DFT results

Formula & Space group & Method & Net moment [μB/atom] \\
\hline
Mn3Co2Ni7 & P2/m, monoclinic & AM05 & 1.13 \\